the reaction RuF5* → RuF4* + F* on Ru(0001) precovered with 11.8 Si per nm², 1.02 nm² cell by rev-vdW-DF2 (remark: the layer has a lower arrangement that the search missed; an earlier saddle may be higher; a reactant or product has no intact minimum; further bonds break past the saddle) → Ru-F distance in the transition state (breaking bond) 2.61 Å, magnitude of the transition state's imaginary frequency (rigid slab) 35 cm-1, net Bader charge on the adsorbate in the transition state -2.31 e